First-principles data

| Formula | Symmetry | Functional | Calculated absorption threshold measured from the band-gap energy [eV] | Direct optical absorption onset E_onset at 10 μm⁻¹ [eV] | Direct absorption coefficient at 589 nm [per μm] | Ideal PCE at 0.5 μm absorber thickness (direct transitions only) [%] |
|---|---|---|---|---|---|---|
| Ba4PHS2 | Imma | r²SCAN+rVV10 shifted to the HSE06 gap | 0.12 | 2.24 | 8.6 | 29.2 |
| BiSe2 | C2/m | r²SCAN+rVV10 shifted to the HSE06 gap | 0.32 | 2.09 | 11 | 22.6 |
| Na2BiInSe4 | P2/m | r²SCAN+rVV10 shifted to the HSE06 gap | 0.96 | 2.66 | 0.14 | 9.2 |
| Fe6O5F7 | C2 | r²SCAN+U shifted to the HSE06 gap | 0.04 | 3.17 | 0.00 | 13.7 |
| Ac4N2Se2S | C2/m | r²SCAN+rVV10 shifted to the HSE06 gap | 0.61 | 3.44 | 0.34 | 13.7 |
| ordered Rb0.5Na0.5ZnSb | P-3m1 | r²SCAN+rVV10 shifted to the HSE06 gap | 0.15 | 1.83 | 12 | 28.5 |
| Li2CrPoO6 | R3 | r²SCAN shifted to the HSE06 gap | 0.14 | 2.59 | 0.00 | 10.3 |
| Tl2Cu2SnS4 | Ibam | r²SCAN shifted to the HSE06 gap | 0.64 | 2.06 | 12 | 15.4 |
| NaMg4As3 | R-3m | r²SCAN shifted to the HSE06 gap | 0.17 | 2.92 | 1.7 | 23.0 |
| SbI5Cl6 | P-1 | r²SCAN+rVV10 shifted to the HSE06 gap | 0.15 | 3.09 | 1.6 | 18.8 |
| K2CdBiH | P21/m | r²SCAN shifted to the HSE06 gap + SOC | 0.09 | 1.68 | 25 | 25.4 |
| C8H10O3 | P21 | r²SCAN+rVV10 shifted to the HSE06 gap | 0.50 | 4.20 | 0.00 | 0.1 |
| Ba2PaScAs4 | P2/m | r²SCAN shifted to the HSE06 gap + SOC | 0.24 | 1.32 | 33 | 8.3 |
| C14H10N2O2 | P-1 | r²SCAN+rVV10 shifted to the HSE06 gap | 0.02 | 2.53 | 0.00 | 12.7 |
| Na2AsH | I4mm | r²SCAN shifted to the HSE06 gap | 0.02 | 2.80 | 4.3 | 27.3 |
| Na2NpHfN4 | P2/m | r²SCAN shifted to the HSE06 gap | 0.56 | 2.88 | 0.00 | 10.2 |